KCuO (I4/mmm), -1.5% biaxial strain in the (001) plane / r2SCAN+D3(BJ) / calculated band gap 1.67 eV